compound; space group; case; functional; largest lasting moment of a d shell in the paramagnet [μB]; largest instantaneous moment of a d shell [μB]
ZnPt9V2; P4/mmm; -; PBEsol+DMFT; 0.948; 2.054
Nb4Mg6O15F; Cm; -; PBEsol+DMFT; 0.885; 1.503
layered MoLiO2; R-3m; V_Li[0] center, supercell size: 28 atoms; PBEsol+DMFT; 0.214; 1.623
GaCoFe; I4mm; -; PBEsol+DMFT; 1.728; 2.278